Computed values

ZrW6B7 in C2/c, distant dopant pair | r2SCAN meta-GGA | closest separation of the Zr atom pair: 4.398 Å
ZrRu17 in C2/m, pair in the close arrangement | r2SCAN meta-GGA | closest separation of the Zr atom pair: 2.880 Å